Computed values

uncovered (0001) face of ruthenium, N atom (bonded to 2 C and Zr, and to Ru of the surface; one of 3 alike) of intact adsorbed ZrCp(NMe2)3, surface coverage 0.99 nm⁻²
functional: r2SCAN on r2SCAN+rVV10 geometries
ground-state Bader charge of N: -1.21 e
final-state partial charge on N from Bader analysis, including the charge of the core hole: -1.19 e
Bader electrons gained by the adsorbate upon core-hole creation (overestimates the charge transfer): 0.68

YNi2Si2 [I4/mmm], r2SCAN structure
functional: r2SCAN+SOC + Boltzmann transport with a constant relaxation time
remark: the same calculation in r2SCAN missed its lab check on Hall coefficients for a constant mean free path; the mean Hall coefficient's sign depends on the scattering that is assumed
ordinary Hall effect (OHE) coefficient in a weak a-axis magnetic field at 295 K (negative for electrons): 1.45 ×10⁻¹⁰ m³/C
295 K low-field ordinary Hall coefficient (B along c, electrons negative, holes positive): -1.52 ×10⁻¹⁰ m³/C
directionally averaged low-field Hall coefficient R_0 at T = 295 K: 0.463 ×10⁻¹⁰ m³/C

α-quartz germanium dioxide, Vac_O, charge +1, spin 1/2, about C1 symmetry, nucleus: O with 2 Ge at 1.74 to 1.76 Å, 1.76 Å from the atom with the most spin
functional: HSE06 hybrid DFT
remark: this charge is never the stable one
¹⁷O principal hyperfine coupling constant (smallest in magnitude): -68.0 MHz
¹⁷O A-tensor eigenvalue of intermediate magnitude: -68.5 MHz
largest-magnitude principal value of the ¹⁷O hyperfine tensor: -104 MHz
core contribution to the ¹⁷O Fermi contact term: 8.03 MHz

α-quartz silica [P3₂21], nearest-neighbor Al_Si–Al_Si pair, charge -1, spin 1/2, about C1 symmetry, nucleus: Si with 4 O at 1.58 to 1.62 Å, 3.92 Å from the atom with the most spin
functional: HSE06 hybrid DFT
remark: the isotropic part lacks core polarization
isotropic hyperfine constant a(²⁹Si): 1.00 MHz
b(²⁹Si) (A∥ = a + 2b): -0.40 MHz

CdTe [F-43m], coherent twin boundary on (111), a rotation twin, under 3% compressive strain along the plane's normal, counting the work against that constant stress
functional: HSE06 on r2SCAN geometries
fault-induced potential step ΔV (electron potential energy), crossing towards the cation face: 0.011 eV

diamond-cubic germanium, nearest-neighbor Bi_Ge–Vac_Ge pair, overall spin moment 1 μB when the defect charge is -2, 0 μB when it is -3
functional: r2SCAN meta-GGA
remark: depends on the cell's size; one charge would lose its carrier to a band; such values missed their lab check
emission FWHM at 0 K for hole capture in charge state -3: 0.04 eV

the reaction Ti(CH3)2Cp2* → Ti(CH3)Cp2* + CH3* on Al-terminated Al3Ti(110)
functional: RPBE//rev-vdW-DF2
remark: it probably has a faster way to split; an earlier saddle may be higher; the reactant is unbound in this method, so this means little
barrier height from the adsorbed reactant to the transition state: 0.22 eV

Rh(CH3C(O)CHC(CH2)O)(acac)2 adsorbed on Rh(111) precovered with 15.9 Si per nm², 1.57 nm² cell, acac: acetylacetonate
functional: r2SCAN+rVV10//rev-vdW-DF2
remark: the same calculation in rev-vdW-DF2 missed its lab check on clean surfaces; the slab's lower magnetic state isn't used; it binds differently on the clean surface
ΔE_ads relative to the clean surface (positive = weaker adsorption): 1.05 eV

freestanding (001)-oriented tetragonal HfO₂ (P42/nmc) thin film with a thickness of 6 cation layers, orientation given for a 3.6 × 3.6 × 5.2 Å bulk cell, each surface carrying 1 adsorbed NH₃ per 25 Å²
functional: PBEsol on r2SCAN+rVV10 geometries
remark: not checked against measurements; the film left that phase as it relaxed, and what it became depends on the search
surface excess energy per unit area relative to the parent crystal and gaseous NH₃ at 0 K, averaged over both sides: 0.406 J/m2
ΔE vs. bulk m-phase (P21/c) and free NH₃ at 0 K: 242.1 meV per cation
adsorption energy per NH₃ relative to the bare film (negative if favorable): -1.647 eV

wurtzite gallium nitride [P6₃mc], Fe_Ga, charge -1, spin 2, about Cs symmetry, nucleus: Fe with 4 N at 2.03 to 2.06 Å, part of the defect and with the most spin
functional: PBEsol on HSE06 geometries
remark: transition-metal guests' couplings missed their lab check; not a gapped ground state in this method; the orbital term is left out, and may be large
A_iso(⁵⁷Fe): -11.7 MHz
axial component T of the ⁵⁷Fe hyperfine tensor (A∥ = a_iso + 2T): 2.06 MHz

beta-molybdenum disilicide, Ge_Si, μ_i = μ_i(pure element) for every species
functional: HSE06 hybrid DFT
remark: an unsure finite-size correction; not checked against measurements
defect formation energy at mid-gap: 0.70 eV
favoured charge state with the Fermi energy at the middle of the band gap: 0.00 e
formation energy at the VBM for charge state 0: 0.70 eV

initially bare Mo(110), after adsorbing 10.7 Br per nm², removal of one surface atom as MoBr5(g), 0.84 nm² cell
functional: RPBE//r2SCAN+rVV10
remark: not checked against measurements; an upper bound
removal energy at the easiest site found, with any ligands taken from the surface: 1.17 eV